DFT results

Sr2ZnO2Cl2 (space group I4/mmm) by PBEsol (remark: without LO-TO splitting) → highest-frequency Γ mode without LO–TO splitting 502 cm^-1
BeZnTeSe (space group Cc) by HSE06 → average nearest-neighbor distance around Te (CN = 4) 2.537 angstrom, average nearest-neighbor distance around Se (CN = 4) 2.369 angstrom
Rb2SeCl4I2 (space group I4/mmm) by EV93 → reciprocal of the direction-averaged inverse hole effective mass 1.956 m₀
NaMgAsO4 (space group I-4), at 20 GPa by PET-OMat-S (machine-learned potential) → atomic volume 12 Å^3/atom
ordered SrTe0.4S0.4Se0.2 (space group C2/m) by HSE06 (remark: doubtful: it includes the strain energy of another functional's geometry) → alloy formation enthalpy from the C2/m parent compounds Sr5S4Se and Sr5Te4Se 33.16 meV/atom
Ga2Al3O8 (space group C2/m) by r2SCAN → length of lattice vector a 9.728 angstrom, lattice parameter b 5.711 angstrom, lattice constant c 4.896 angstrom, density 4.580 g/cm³, avg. NN distance r_NN 1.855 angstrom, ∠(a, c) of the conventional cell 111.7 degrees
SiSe2 (space group I-42d) by r2SCAN (remark: doubtful) → reciprocal of the direction-averaged inverse hole effective mass 0.967 m₀
FrKBrCl (space group P2/m) by r2SCAN+D3(BJ) → relative permittivity ε_r (electronic contribution, averaged over directions) 2.485, static refractive index n(0) averaged over directions 1.576
VCr3 (space group Immm) by MACE-MPA-0 (machine-learned potential) → lowest zone-center optical phonon frequency (negative if imaginary) 214.5 cm^-1
LaYSc2Au4In4 (space group C2/m) by LDA (remark: doubtful: it includes the strain energy of another functional's geometry) → E_f -0.7 eV per atom
ordered CaZnSi0.5Ge0.5 (space group C2/m) by vdW-DF3-opt1 → N(E) within ~0.4 eV of E_F 0.277 states/eV per atom
TiW5 (space group P-3m1) by HSE06 → atomic volume 16 Å^3/atom